ordered MgSn$_{0.5}$Si$_{0.5}$N$_2$ [I-4] by PBE => lowest zone-centre optic mode frequency (negative when imaginary) 223.9 cm^-1, average ε$_∞$ 5.247, long-wavelength index of refraction (isotropic average) 2.291, optical anisotropy Δn (n$_e$ − n$_o$) 0.095
ordered RhGe$_{0.5}$Si$_{0.5}$ [Pmn2$_1$] by PBE => lowest zone-centre optic mode frequency (negative when imaginary) 96.50 cm^-1
Si5CGe4 [R3m] by PBEsol => lowest zone-centre optic mode frequency (negative when imaginary) 60.16 cm^-1
AgCuSn [I4/mmm] by PET-OMat-S (machine-learned potential) => lowest zone-centre optic mode frequency (negative when imaginary) 60.82 cm^-1
Ta3Ge2Si4 [C2] by MACE-MPA-0 (machine-learned potential) => lowest zone-centre optic mode frequency (negative when imaginary) 112.4 cm^-1
AsCe$_2$N [R-3m] by PET-OMat-S (machine-learned potential) => lowest zone-centre optic mode frequency (negative when imaginary) 99.57 cm^-1
O$_4$TiV [P-42$_1$m] by SevenNet-0 (machine-learned potential) => lowest zone-centre optic mode frequency (negative when imaginary) -112.8 cm^-1
FeSSe [Pmn2$_1$] by MACE-MPA-0 (machine-learned potential) => lowest zone-centre optic mode frequency (negative when imaginary) 132.1 cm^-1
Pt4GeSi [C2/m] by PET-OMAD-S (machine-learned potential) => lowest zone-centre optic mode frequency (negative when imaginary) 43.01 cm^-1
Fe2PtPd [Pmmm] by EAM (force field) => lowest zone-centre optic mode frequency (negative when imaginary) 81.76 cm^-1
Al$_5$CuNiPt$_2$ [P3m1] by MACE-MPA-0 (machine-learned potential) => lowest zone-centre optic mode frequency (negative when imaginary) 35.70 cm^-1
InGa4P5 [R3m] by MACE-MPA-0 (machine-learned potential) => lowest zone-centre optic mode frequency (negative when imaginary) 48.64 cm^-1
C$_3$Hf$_2$Ti [Cmmm] by PET-MAD-S 1.6 (machine-learned potential) => lowest zone-centre optic mode frequency (negative when imaginary) 126.7 cm^-1
Pb4SnSe5 [I4/mmm] by PBE => lowest zone-centre optic mode frequency (negative when imaginary) -47.60 cm^-1
ordered Mg$_{0.25}$Cd$_{0.75}$S$_{0.25}$Se$_{0.75}$ [R3m] by SevenNet-l3i5 (machine-learned potential) => lowest zone-centre optic mode frequency (negative when imaginary) 30.30 cm^-1
SrCoNiAs2 [I-4m2] by SevenNet-l3i5 (machine-learned potential) => lowest zone-centre optic mode frequency (negative when imaginary) 50.66 cm^-1
MgSiO$_3$ (magnesium metasilicate) [C2/m] by MACE-MPA-0 (machine-learned potential) => lowest zone-centre optic mode frequency (negative when imaginary) 142.5 cm^-1
FeNi$_2$Pt [Pmmm] by EAM (force field) => lowest zone-centre optic mode frequency (negative when imaginary) 71.43 cm^-1
FTaV [Cm] by PET-MAD-S 1.6 (machine-learned potential) (remark: doubtful: it relaxed to a cell whose proportions differ from the given one's by over 8%) => lowest zone-centre optic mode frequency (negative when imaginary) 128.1 cm^-1
AuCuSn$_2$ [P-3m1] by PBEsol => lowest zone-centre optic mode frequency (negative when imaginary) 83.92 cm^-1
Bi$_2$GeI$_2$ [R-3m] by LDA => lowest zone-centre optic mode frequency (negative when imaginary) -40.45 cm^-1
InGa2Al2As5 [R3m] by PBEsol => lowest zone-centre optic mode frequency (negative when imaginary) 37.96 cm^-1
CoFeNiPt [Pmm2] by EAM (force field) => lowest zone-centre optic mode frequency (negative when imaginary) 72.68 cm^-1
CHf$_3$N$_3$Ti [P4mm] by PBE => lowest zone-centre optic mode frequency (negative when imaginary) 105.1 cm^-1